Calculated properties

Cu₃Au₅ in I4/mmm by MACE-MPA-0 (machine-learned potential) -> lowest optical phonon at the zone centre (negative if imaginary) 23.78 cm⁻¹
Hf₃V₂N₅ in Immm by SevenNet-l3i5 (machine-learned potential) -> lowest optical phonon at the zone centre (negative if imaginary) 54.64 cm⁻¹
B₂PN in P-4m2 by DFT (PBE) -> lowest optical phonon at the zone centre (negative if imaginary) 413.7 cm⁻¹
Mg₂Co in P6₂22 by SevenNet-l3i5 (machine-learned potential) -> lowest optical phonon at the zone centre (negative if imaginary) -103.6 cm⁻¹
GaAl2 in P-3m1 by PET-MAD-S 1.6 (machine-learned potential) -> lowest optical phonon at the zone centre (negative if imaginary) 73.00 cm⁻¹
In₂Ga₃AlP₆ in P3m1 by PET-MAD-S 1.6 (machine-learned potential) -> lowest optical phonon at the zone centre (negative if imaginary) 40.18 cm⁻¹
ScTiPt2 in Amm2 by MACE-MPA-0 (machine-learned potential) -> lowest optical phonon at the zone centre (negative if imaginary) 73.53 cm⁻¹
WC-type VC by MACE-MPA-0 (machine-learned potential) -> lowest optical phonon at the zone centre (negative if imaginary) 472.7 cm⁻¹
TaCrN₂ in Imm2 by MACE-MPA-0 (machine-learned potential) -> lowest optical phonon at the zone centre (negative if imaginary) 170.7 cm⁻¹
tetragonal WSi₂ in I4/mmm, under biaxial strain of -1% in the (001) plane by DFT (PBEsol) -> lowest optical phonon at the zone centre (negative if imaginary) 273.7 cm⁻¹
In2GaAl2P5 in R3m by GFN1-xTB (tight binding) -> lowest optical phonon at the zone centre (negative if imaginary) 35.28 cm⁻¹
GeZn2O3 in P63mc by DFT (PBEsol) -> lowest optical phonon at the zone centre (negative if imaginary) -46.16 cm⁻¹
ordered Ge₀.₅Si₀.₅O₂ in Cmmm by DFT (r2SCAN) -> lowest optical phonon at the zone centre (negative if imaginary) 194.7 cm⁻¹, mean electronic relative permittivity 3.608, long-wavelength refractive index (mean over directions) 1.899
ScCu2AlO4 in P-3m1 by DFT (PBEsol) -> lowest optical phonon at the zone centre (negative if imaginary) 57.06 cm⁻¹
PbPdCo₂O₄ in P2/m by PET-MAD-S 1.6 (machine-learned potential) -> lowest optical phonon at the zone centre (negative if imaginary) 22.61 cm⁻¹
ScInGa₂O₆ in P-3m1, under biaxial strain of -3% in the (10-10) plane by DFT (PBEsol) -> lowest optical phonon at the zone centre (negative if imaginary) 94.97 cm⁻¹, mean electronic relative permittivity 4.473, long-wavelength refractive index (mean over directions) 2.115